Computed values

According to SevenNet-l3i5+D3(BJ) (machine-learned potential), rhombohedral B2BaO7Sb2 [R32] has an elastic constant C44 of 21.73 GPa, a ν_VRH of 0.337, a polycrystalline longitudinal sound velocity of 4.880 km s⁻¹, a v_t (polycrystal) of 2.420 km s⁻¹ and a Θ_D (elastic) of 335.6 K. According to r²SCAN, tetragonal AsGaS4 [I-4] has a volume of 24 Å3/atom. According to HSE06, Sr4Au2AsP [P2/m] has a calculated direct band gap of 0.853 eV. According to r2SCAN+D3(BJ), trigonal S5SeSnZr2 [P3m1] has a ΔH_f of -1.4 eV atom⁻¹. At the LDA level, orthorhombic Ge2Pd [Pnnm] shows a D(E) averaged from about 0.2 eV below to about 0.2 eV above E_F of 0.340 states/eV per atom. At the WC+SOC level, tetragonal In2Ni3W [P4/mmm] shows a calculated VBM–CBM gap of 0.0 eV. According to r²SCAN, Y2CuIn [P4/mmm] has a ΔH_f of -0.4 eV atom⁻¹. According to r²SCAN, NbO [Pm-3m] (+1% uniaxial strain along [111], other dimensions held) has a D(E) averaged from about 0.2 eV below to about 0.2 eV above E_F of 0.337 states/eV per atom, an unscreened plasma energy averaged over polarisation directions of 5.282 eV, an in-plane Drude plasma frequency of 5.285 eV, an unscreened plasma frequency along c of 5.276 eV, a product of resistivity and electron mean free path, averaged over directions of 11.38 10⁻¹⁶ Ω m² and a resistivity–mean free path product in the basal plane of 11.41 10⁻¹⁶ Ω m². At the HSE06 level, Sr2ScNbO6 [R-3] shows a lattice parameter a of 5.704 Å, a unit-cell edge length c of 13.87 Å, a crystal density of 5.214 g/cc and a mean nearest-neighbor separation of 2.104 Å. At the LDA level, hexagonal AsMo [P-6m2] shows a volume of 16 Å3/atom. According to GAM, monoclinic ordered Hf0.5Ti0.5Ge0.5Si1.5 [C2] has a D(E) averaged from about 0.4 eV below to about 0.4 eV above E_F of 0.323 states/eV per atom. At the r²SCAN level, monoclinic BaHfS4Sr [P2_1/m] shows an average of the 4 shortest interatomic distances from the Hf site of 2.368 Å.